Relaxed structures from a DFT study of the ligand transfer F* + Htfac → tfac* + HF (tfac = trifluoroacetylacetonate), which hands tfac to a top Li atom (originally bonded to 5 F) on LiF(100)

They can include metastable forms and reference structures, such as a clean host or a free molecule. Learned potentials proposed many of the starting structures, and made any amorphous part.

A slab (C5F78H5Li75O2), relaxed in r2SCAN+rVV10 with the first 60 atoms held:
165
Lattice="11.5842 0 0 -5.4514 10.2214 0 0 0 27.5" pbc="T T F"
F 0 0 6
F 2.726 0.682 6
F 5.452 1.363 6
F 8.177 2.044 6
F -0.681 2.726 6
F 2.045 3.407 6
F 4.77 4.088 6
F 7.496 4.77 6
F -1.363 5.451 6
F 1.363 6.133 6
F 4.089 6.814 6
F 6.814 7.496 6
F -2.044 8.177 6
F 0.682 8.859 6
F 3.407 9.54 6
Li 7.155 0.34 6.057
Li 9.881 1.022 6.057
Li 1.022 1.703 6.057
Li 3.748 2.385 6.057
Li 6.473 3.066 6.057
Li 9.199 3.748 6.058
Li 0.341 4.429 6.057
Li 3.066 5.111 6.057
Li 5.792 5.792 6.057
Li -3.066 6.473 6.057
Li -0.341 7.155 6.058
Li 2.385 7.836 6.057
Li 5.111 8.518 6.057
Li -3.748 9.199 6.057
Li -1.022 9.881 6.058
Li 0 0 7.998
F 7.155 0.341 8.009
Li 2.725 0.681 7.998
F 9.881 1.022 8.008
Li 5.451 1.363 7.999
F 1.023 1.704 8.008
Li 8.177 2.044 7.998
F 3.748 2.385 8.009
Li -0.682 2.725 7.998
F 6.474 3.067 8.008
Li 2.044 3.407 7.998
F 9.2 3.748 8.008
Li 4.77 4.088 7.998
F 0.341 4.429 8.008
Li 7.495 4.77 7.998
F 3.067 5.111 8.009
Li -1.363 5.451 7.998
F 5.793 5.792 8.008
Li 1.363 6.133 7.998
F -3.066 6.474 8.008
Li 4.088 6.814 7.998
F -0.34 7.155 8.008
Li 6.814 7.495 7.998
F 2.385 7.837 8.009
Li -2.045 8.177 7.998
F 5.111 8.518 8.008
Li 0.681 8.858 7.998
F -3.747 9.199 8.008
Li 3.407 9.54 7.998
F -1.022 9.881 8.008
F 0.001 0 9.992
Li 7.154 0.339 9.994
F 2.728 0.681 9.995
Li 9.881 1.021 9.989
F 5.451 1.364 9.994
Li 1.024 1.703 9.992
F 8.176 2.046 9.992
Li 3.749 2.385 9.995
F -0.681 2.726 9.989
Li 6.472 3.067 9.992
F 2.046 3.406 9.993
Li 9.199 3.75 9.991
F 4.771 4.089 9.995
Li 0.341 4.43 9.991
F 7.495 4.77 9.994
Li 3.068 5.112 9.995
F -1.364 5.452 9.993
Li 5.791 5.794 9.995
F 1.362 6.131 9.993
Li -3.067 6.476 9.995
F 4.09 6.815 9.995
Li -0.342 7.156 9.996
F 6.814 7.496 9.994
Li 2.384 7.834 9.996
F -2.045 8.178 9.996
Li 5.111 8.516 9.995
F 0.681 8.858 9.996
Li -3.747 9.199 9.995
F 3.407 9.539 9.994
Li -1.021 9.88 9.998
F 7.154 0.347 11.977
Li 2.732 0.679 11.992
F 9.883 1.03 11.965
Li 5.45 1.359 11.993
F 1.023 1.704 11.976
Li 8.173 2.047 11.977
F 3.75 2.384 11.981
Li -0.678 2.732 11.976
F 6.476 3.067 11.981
Li 2.048 3.41 11.986
F 9.197 3.746 11.978
Li 4.768 4.091 11.991
F 0.335 4.421 11.97
Li 7.494 4.775 11.988
F 3.071 5.107 11.978
Li -1.362 5.458 11.988
F 5.792 5.793 11.983
Li 1.36 6.131 11.986
F -3.07 6.472 11.979
Li 4.088 6.819 11.998
F -0.345 7.155 11.981
Li 6.812 7.499 11.995
F 2.385 7.831 11.982
Li -2.04 8.179 11.997
F 5.116 8.52 11.983
Li 0.682 8.851 11.998
F -3.751 9.204 11.981
Li 3.404 9.526 11.986
F -1.018 9.884 11.987
Li -5.449 10.217 11.984
Li 7.162 0.342 13.92
Li 9.879 1.034 13.87
Li 1.034 1.71 13.913
Li 3.75 2.386 13.932
Li 6.47 3.071 13.925
Li 9.2 3.759 13.918
Li 0.343 4.434 13.924
Li 3.057 5.11 13.941
Li 5.791 5.796 13.934
F 1.351 6.106 13.941
Li -3.068 6.481 13.931
Li -3.744 9.199 13.935
F 3.409 9.552 13.946
F -0.002 0.019 14
F 2.726 0.686 13.995
F 5.461 1.368 13.997
F 8.185 2.047 14.01
F -0.682 2.724 13.995
F 2.044 3.401 13.99
F 4.77 4.088 13.995
F 7.494 4.769 13.996
F -1.371 5.445 13.989
F 4.094 6.814 14.004
Li -0.346 7.137 13.963
F 6.814 7.5 13.992
Li 2.377 7.785 13.968
F -2.054 8.181 13.973
Li 5.114 8.529 13.968
F 0.692 8.858 13.997
Li -1.027 9.884 13.964
H 10.67 1.034 16.209
F -0.43 7.498 16.282
O 2.2 7.622 16.377
H 3.675 8.149 16.446
F -0.578 9.666 16.386
C 1.604 8.684 16.64
O 4.336 8.91 16.564
H 9.226 1.895 16.821
C 2.235 9.931 16.824
C 3.616 9.988 16.761
C 9.851 1.012 16.931
C 0.083 8.59 16.855
H 7.113 0.606 17.007
H 10.307 1.018 17.925
F -0.175 8.514 18.174

A slab (C5F78H5Li75O2), relaxed in r2SCAN+rVV10 with the first 60 atoms held:
165
Lattice="11.5842 0 0 -5.4514 10.2214 0 0 0 27.5" pbc="T T F"
F 0 0 6
F 2.726 0.682 6
F 5.452 1.363 6
F 8.177 2.044 6
F -0.681 2.726 6
F 2.045 3.407 6
F 4.77 4.088 6
F 7.496 4.77 6
F -1.363 5.451 6
F 1.363 6.133 6
F 4.089 6.814 6
F 6.814 7.496 6
F -2.044 8.177 6
F 0.682 8.859 6
F 3.407 9.54 6
Li 7.155 0.34 6.057
Li 9.881 1.022 6.057
Li 1.022 1.703 6.057
Li 3.748 2.385 6.057
Li 6.473 3.066 6.057
Li 9.199 3.748 6.058
Li 0.341 4.429 6.057
Li 3.066 5.111 6.057
Li 5.792 5.792 6.057
Li -3.066 6.473 6.057
Li -0.341 7.155 6.058
Li 2.385 7.836 6.057
Li 5.111 8.518 6.057
Li -3.748 9.199 6.057
Li -1.022 9.881 6.058
Li 0 0 7.998
F 7.155 0.341 8.009
Li 2.725 0.681 7.998
F 9.881 1.022 8.008
Li 5.451 1.363 7.999
F 1.023 1.704 8.008
Li 8.177 2.044 7.998
F 3.748 2.385 8.009
Li -0.682 2.725 7.998
F 6.474 3.067 8.008
Li 2.044 3.407 7.998
F 9.2 3.748 8.008
Li 4.77 4.088 7.998
F 0.341 4.429 8.008
Li 7.495 4.77 7.998
F 3.067 5.111 8.009
Li -1.363 5.451 7.998
F 5.793 5.792 8.008
Li 1.363 6.133 7.998
F -3.066 6.474 8.008
Li 4.088 6.814 7.998
F -0.34 7.155 8.008
Li 6.814 7.495 7.998
F 2.385 7.837 8.009
Li -2.045 8.177 7.998
F 5.111 8.518 8.008
Li 0.681 8.858 7.998
F -3.747 9.199 8.008
Li 3.407 9.54 7.998
F -1.022 9.881 8.008
F 0.001 0.001 9.991
Li 7.154 0.342 9.994
F 2.727 0.681 9.994
Li 9.88 1.023 9.992
F 5.452 1.363 9.996
Li 1.023 1.703 9.991
F 8.176 2.045 9.995
Li 3.75 2.385 9.997
F -0.682 2.727 9.992
Li 6.473 3.068 9.998
F 2.044 3.406 9.992
Li 9.196 3.749 9.995
F 4.77 4.088 9.996
Li 0.34 4.429 9.991
F 7.495 4.77 9.996
Li 3.068 5.109 9.992
F -1.363 5.452 9.993
Li 5.793 5.791 9.999
F 1.362 6.133 9.992
Li -3.069 6.472 9.995
F 4.089 6.813 9.994
Li -0.341 7.156 9.99
F 6.815 7.494 9.994
Li 2.387 7.837 9.993
F -2.044 8.177 9.994
Li 5.113 8.517 9.992
F 0.681 8.858 9.993
Li -3.748 9.198 9.994
F 3.407 9.541 9.991
Li -1.021 9.881 9.995
Li 0.002 0.001 11.982
F 7.156 0.337 11.979
Li 2.729 0.681 11.989
F 9.881 1.025 11.974
Li 5.453 1.367 11.996
F 1.021 1.704 11.976
Li 8.173 2.048 11.992
F 3.744 2.382 11.984
Li -0.686 2.724 11.982
F 6.473 3.067 11.987
Li 2.047 3.4 11.982
F 9.201 3.75 11.98
Li 4.776 4.092 12
F 0.339 4.43 11.974
Li 7.484 4.773 12.003
F 3.058 5.107 11.972
Li -1.369 5.45 11.984
F 5.794 5.792 11.989
Li 1.366 6.138 11.978
F -3.062 6.476 11.983
Li 4.098 6.808 11.99
F -0.339 7.154 11.978
Li 6.812 7.487 11.996
F 2.382 7.839 11.977
Li -2.048 8.178 11.986
F 5.114 8.523 11.97
Li 0.686 8.861 11.987
F -3.745 9.2 11.979
Li 3.408 9.542 11.982
F -1.02 9.875 11.981
Li 7.159 0.346 13.933
Li 9.879 1.024 13.927
Li 1.019 1.699 13.921
Li 9.193 3.748 13.932
Li 0.334 4.419 13.903
Li 3.048 5.104 13.9
Li -3.072 6.474 13.938
Li -0.348 7.152 13.904
Li 2.406 7.856 13.939
Li 5.119 8.529 13.904
Li -3.747 9.2 13.931
Li -1.02 9.882 13.93
F 0 0.005 13.985
F 2.723 0.677 13.993
F 5.458 1.349 13.971
F 8.182 2.043 13.991
Li 3.743 2.367 13.956
F -0.684 2.727 13.99
Li 6.482 3.066 13.966
F 2.027 3.403 13.99
F 4.744 4.085 13.985
F 7.506 4.773 13.984
F -1.352 5.452 14.003
Li 5.805 5.803 14.034
F 1.362 6.133 13.993
F 4.083 6.819 13.954
F 6.817 7.51 13.99
F -2.037 8.175 13.997
F 0.685 8.848 14.015
F 3.415 9.546 13.978
F 4.1 2.504 16.293
F 6.136 3.272 16.261
O 5.204 5.78 16.425
H 4.138 7.025 16.429
H 0.713 7.467 16.402
C 4.382 4.867 16.61
O 3.203 7.367 16.579
C 4.928 3.438 16.804
C 2.985 5.036 16.751
H 0.387 5.748 16.769
C 2.448 6.308 16.755
H 2.341 4.182 16.89
C 1.016 6.605 16.998
F 5.041 3.183 18.12
H 0.881 6.868 18.051

A slab (C5F78H5Li75O2), relaxed in r2SCAN+rVV10 with the first 60 atoms held:
165
Lattice="11.5842 0 0 -5.4514 10.2214 0 0 0 27.5" pbc="T T F"
F 0 0 6
F 2.726 0.682 6
F 5.452 1.363 6
F 8.177 2.044 6
F -0.681 2.726 6
F 2.045 3.407 6
F 4.77 4.088 6
F 7.496 4.77 6
F -1.363 5.451 6
F 1.363 6.133 6
F 4.089 6.814 6
F 6.814 7.496 6
F -2.044 8.177 6
F 0.682 8.859 6
F 3.407 9.54 6
Li 7.155 0.34 6.057
Li 9.881 1.022 6.057
Li 1.022 1.703 6.057
Li 3.748 2.385 6.057
Li 6.473 3.066 6.057
Li 9.199 3.748 6.058
Li 0.341 4.429 6.057
Li 3.066 5.111 6.057
Li 5.792 5.792 6.057
Li -3.066 6.473 6.057
Li -0.341 7.155 6.058
Li 2.385 7.836 6.057
Li 5.111 8.518 6.057
Li -3.748 9.199 6.057
Li -1.022 9.881 6.058
Li 0 0 7.998
F 7.155 0.341 8.009
Li 2.725 0.681 7.998
F 9.881 1.022 8.008
Li 5.451 1.363 7.999
F 1.023 1.704 8.008
Li 8.177 2.044 7.998
F 3.748 2.385 8.009
Li -0.682 2.725 7.998
F 6.474 3.067 8.008
Li 2.044 3.407 7.998
F 9.2 3.748 8.008
Li 4.77 4.088 7.998
F 0.341 4.429 8.008
Li 7.495 4.77 7.998
F 3.067 5.111 8.009
Li -1.363 5.451 7.998
F 5.793 5.792 8.008
Li 1.363 6.133 7.998
F -3.066 6.474 8.008
Li 4.088 6.814 7.998
F -0.34 7.155 8.008
Li 6.814 7.495 7.998
F 2.385 7.837 8.009
Li -2.045 8.177 7.998
F 5.111 8.518 8.008
Li 0.681 8.858 7.998
F -3.747 9.199 8.008
Li 3.407 9.54 7.998
F -1.022 9.881 8.008
F 0.002 0 9.995
Li 7.155 0.341 9.994
F 2.727 0.68 9.996
Li 9.882 1.02 9.992
F 5.452 1.362 9.995
Li 1.025 1.702 9.993
F 8.177 2.044 9.992
Li 3.749 2.385 9.996
F -0.679 2.725 9.99
Li 6.472 3.066 9.995
F 2.045 3.406 9.993
Li 9.198 3.748 9.989
F 4.77 4.087 9.995
Li 0.343 4.429 9.99
F 7.494 4.77 9.993
Li 3.068 5.109 9.995
F -1.362 5.452 9.991
Li 5.789 5.792 9.996
F 1.362 6.132 9.993
Li -3.069 6.475 9.994
F 4.087 6.815 9.993
Li -0.341 7.157 9.992
F 6.814 7.496 9.996
Li 2.384 7.838 9.992
F -2.044 8.178 9.995
Li 5.111 8.518 9.996
F 0.68 8.86 9.993
Li -3.747 9.198 9.997
F 3.407 9.541 9.993
Li -1.022 9.882 9.995
F 7.157 0.344 11.982
Li 2.727 0.678 11.995
F 9.881 1.026 11.975
Li 5.454 1.367 11.996
F 1.025 1.707 11.977
Li 8.173 2.043 11.983
F 3.75 2.383 11.984
Li -0.674 2.721 11.975
F 6.475 3.062 11.984
Li 2.05 3.407 11.989
F 9.207 3.747 11.964
Li 4.774 4.088 11.999
F 0.338 4.429 11.978
Li 7.481 4.773 11.984
F 3.061 5.105 11.978
Li -1.362 5.456 11.977
F 5.786 5.792 11.98
Li 1.366 6.133 11.986
F -3.063 6.474 11.975
Li 4.085 6.818 11.986
F -0.342 7.152 11.978
Li 6.806 7.495 11.997
F 2.375 7.841 11.971
Li -2.048 8.179 11.993
F 5.111 8.523 11.981
Li 0.682 8.861 11.988
F -3.744 9.196 11.989
Li 3.409 9.538 11.99
F -1.02 9.88 11.984
Li -5.446 10.214 11.994
Li 7.156 0.341 13.935
Li 9.891 1.012 13.914
Li 1.027 1.703 13.922
Li 3.752 2.383 13.937
Li 9.211 3.751 13.867
Li 0.347 4.426 13.921
F 7.507 4.77 13.941
Li 3.063 5.12 13.94
Li -3.066 6.465 13.918
F 4.06 6.825 13.937
Li -0.332 7.156 13.917
Li 2.387 7.837 13.928
Li -1.019 9.88 13.934
F 0.006 0.013 13.975
F 2.733 0.682 13.997
F 5.459 1.36 13.997
F 8.197 2.051 14.002
F -0.682 2.729 13.997
Li 6.484 3.062 13.974
F 2.042 3.406 13.993
F 4.768 4.082 14.004
F -1.364 5.443 14.007
Li 5.737 5.8 13.963
F 1.352 6.129 13.993
F 6.811 7.483 14.001
F -2.039 8.167 13.998
Li 5.093 8.522 13.967
F 0.682 8.856 13.99
Li -3.739 9.204 13.97
F 3.404 9.55 13.99
H 9.158 2.941 16.149
F 5.434 8.595 16.28
H 6.057 4.484 16.422
O 5.537 5.965 16.376
F -3.983 8.726 16.395
O 6.815 3.819 16.528
C 6.603 6.551 16.643
C 7.896 4.532 16.74
H -1.56 4.362 16.806
C 7.845 5.911 16.826
C 9.138 3.739 16.894
C 6.52 8.074 16.859
H -2.842 6.479 17.019
H 9.137 3.251 17.873
F 6.438 8.333 18.177

A slab (C5F77H4Li75O2), relaxed in r2SCAN+rVV10 with the first 60 atoms held:
163
Lattice="11.5842 0 0 -5.4514 10.2214 0 0 0 27.5" pbc="T T F"
F 0 0 6
F 2.726 0.682 6
F 5.452 1.363 6
F 8.177 2.044 6
F -0.681 2.726 6
F 2.045 3.407 6
F 4.77 4.088 6
F 7.496 4.77 6
F -1.363 5.451 6
F 1.363 6.133 6
F 4.089 6.814 6
F 6.814 7.496 6
F -2.044 8.177 6
F 0.682 8.859 6
F 3.407 9.54 6
Li 7.155 0.34 6.057
Li 9.881 1.022 6.057
Li 1.022 1.703 6.057
Li 3.748 2.385 6.057
Li 6.473 3.066 6.057
Li 9.199 3.748 6.058
Li 0.341 4.429 6.057
Li 3.066 5.111 6.057
Li 5.792 5.792 6.057
Li -3.066 6.473 6.057
Li -0.341 7.155 6.058
Li 2.385 7.836 6.057
Li 5.111 8.518 6.057
Li -3.748 9.199 6.057
Li -1.022 9.881 6.058
Li 0 0 7.998
F 7.155 0.341 8.009
Li 2.725 0.681 7.998
F 9.881 1.022 8.008
Li 5.451 1.363 7.999
F 1.023 1.704 8.008
Li 8.177 2.044 7.998
F 3.748 2.385 8.009
Li -0.682 2.725 7.998
F 6.474 3.067 8.008
Li 2.044 3.407 7.998
F 9.2 3.748 8.008
Li 4.77 4.088 7.998
F 0.341 4.429 8.008
Li 7.495 4.77 7.998
F 3.067 5.111 8.009
Li -1.363 5.451 7.998
F 5.793 5.792 8.008
Li 1.363 6.133 7.998
F -3.066 6.474 8.008
Li 4.088 6.814 7.998
F -0.34 7.155 8.008
Li 6.814 7.495 7.998
F 2.385 7.837 8.009
Li -2.045 8.177 7.998
F 5.111 8.518 8.008
Li 0.681 8.858 7.998
F -3.747 9.199 8.008
Li 3.407 9.54 7.998
F -1.022 9.881 8.008
F 0 0.001 9.994
Li 7.169 0.338 9.987
F 2.734 0.685 10.001
Li 9.876 1.027 10.002
F 5.449 1.358 9.968
Li 1.019 1.703 9.997
F 8.168 2.037 9.998
Li 3.737 2.395 9.986
F -0.681 2.723 9.991
Li 6.481 3.079 9.991
F 2.05 3.402 9.999
Li 9.199 3.743 9.998
F 4.768 4.078 9.997
Li 0.339 4.429 9.995
F 7.492 4.764 9.992
Li 3.072 5.111 10.001
F -1.361 5.452 9.988
Li 5.789 5.79 10
F 1.364 6.134 9.991
Li -3.068 6.471 9.994
F 4.088 6.815 9.991
Li -0.338 7.153 9.995
F 6.815 7.497 9.989
Li 2.388 7.833 9.998
F -2.037 8.189 9.994
Li 5.112 8.516 9.997
F 0.682 8.869 10.001
Li -3.751 9.2 9.996
F 3.4 9.544 10.002
Li -1.027 9.873 9.984
Li 5.463 1.385 11.836
Li 11.58 -0.001 11.989
F 7.115 0.36 12.035
Li 2.724 0.689 12.004
F 9.873 1.017 11.983
F 1.024 1.707 11.978
Li 8.15 2.062 12.036
F 3.779 2.357 12.025
Li -0.692 2.727 11.991
F 6.449 3.025 11.991
Li 2.042 3.413 11.995
F 9.203 3.739 11.967
Li 4.795 4.078 12.028
F 0.341 4.43 11.973
Li 7.483 4.751 11.99
F 3.061 5.105 11.974
Li -1.372 5.445 11.985
F 5.787 5.791 11.97
Li 1.366 6.129 11.985
F -3.056 6.488 11.951
Li 4.1 6.804 11.995
F -0.337 7.163 11.97
Li 6.813 7.481 11.99
F 2.39 7.841 11.977
Li -2.049 8.168 11.979
F 5.112 8.519 11.977
Li 0.692 8.86 12
F -3.741 9.205 11.973
Li 3.413 9.541 12
F -0.996 9.921 12.019
Li 9.888 1.032 13.941
Li 1.001 1.705 13.931
Li 9.187 3.76 13.944
Li 0.332 4.428 13.935
F 7.537 4.816 13.879
Li 3.072 5.125 13.937
Li -3.069 6.466 13.92
Li -0.336 7.125 13.912
Li 2.399 7.816 13.929
Li 5.116 8.505 13.94
Li -3.773 9.188 13.913
Li -1.056 9.806 13.942
F 0.002 0.002 13.985
Li 7.233 0.311 14.013
F 2.721 0.686 13.986
F 8.176 2.028 14
Li 3.679 2.452 14.003
F -0.686 2.725 13.982
F 2.023 3.411 13.995
F 4.733 4.086 13.964
F -1.348 5.455 13.973
Li 5.812 5.771 13.977
F 1.366 6.133 13.98
F 4.091 6.813 13.983
F 6.815 7.506 13.978
F -2.047 8.167 13.967
F 0.695 8.846 13.978
F 3.417 9.53 14.002
Li 6.53 3.174 14.301
O 5.419 1.306 14.879
H -1.892 9.905 16.05
C 5.177 1.085 16.131
O 6.568 3.755 16.122
H -0.286 9.169 16.078
C -0.893 9.979 16.489
C 6.045 3.218 17.103
C 5.415 1.963 17.187
H -0.984 9.842 17.563
H 5.098 1.639 18.167
F 5.125 5.035 18.302
C 6.071 4.076 18.39
F 7.252 4.688 18.535
F 5.832 3.383 19.516
